[PET-MAD-S 1.6 (machine-learned potential)] Mg₄SSeTe₂ (space group Cm, monoclinic): E_f = -1.28 eV atom⁻¹
[DFT (PBE)] FePb2TaO6 (space group Fm-3m) (remark: not the ground state): E_f = -1.75 eV atom⁻¹
[DFT (PBEsol)] SnSi₇ (space group Cm, monoclinic): E_f = 0.08 eV atom⁻¹
[DFT (PBEsol)] TiGeO4 (space group F-43m): E_f = -2.37 eV atom⁻¹
[DFT (PBE)] Cu₃GeTe (space group Pmmm, orthorhombic): E_f = 0.33 eV atom⁻¹
[rev-vdW-DF2] W2SeTe3 (space group P-3m1): E_f = -0.15 eV atom⁻¹
[rVV10] tungsten ditelluride (space group Pnma, orthorhombic): E_f = -0.01 eV atom⁻¹; vs expt.: WTe2 (Pmn21): formation enthalpy -38 kJ/mol (single crystal, 298.15 K, fluorine combustion calorimetry)
[MACE-MPA-0 (machine-learned potential)] YGa₄N₅ (space group C2/m, monoclinic): E_f = -0.35 eV atom⁻¹
[DFT (PBEsol)] Ti2PtAl5 (space group P2): E_f = -0.40 eV atom⁻¹
[PET-OMAD-S (machine-learned potential)] In₄Ga₂N₃As₃ (space group Cm, monoclinic): E_f = 0.00 eV atom⁻¹
[DFT (PBEsol)] zincblende SiGe (space group F4̄3m, cubic): E_f = 0.03 eV atom⁻¹
[DFT-LDA] Al4HfTiO10 (space group Amm2) (remark: doubtful: it includes the strain energy of another functional's geometry): E_f = -3.42 eV atom⁻¹
[DFT-LDA] RuCoNiSi₆ (space group P3m1, trigonal): E_f = -0.48 eV atom⁻¹
[PBE+D3(BJ)] BaAg₂S₂ (space group P3̄m1, trigonal): E_f = -0.95 eV atom⁻¹
[DFT (PBEsol)] Pb₅ZnS₅Se (space group P2, monoclinic): E_f = -0.48 eV atom⁻¹
[PET-OMAD-S (machine-learned potential)] Tl₂SnSe₃ (space group P1̄, triclinic): E_f = -0.34 eV atom⁻¹